[PBEsol] Sc2Ga3Al3N8 [Pm]: volume = 11.7 Å³/atom
[PBE] SnSi7C8 [Pm], +4.5% shear, axes [010] and [001]: hole mass (harmonic mean over directions) = 0.669 m_e, energy relative to the unstrained cell = 9.612 meV/atom, shear stress = 6.116 GPa
[PBEsol] SnTaS4, two-dimensional structure, uniaxially strained in-plane by -1.5%, normal to a shortest lattice vector: transverse strain in the plane = 0.343 %
[r2SCAN] InSc3N4 [P2_1/m]: hole mass (harmonic mean over directions) = 0.556 m_e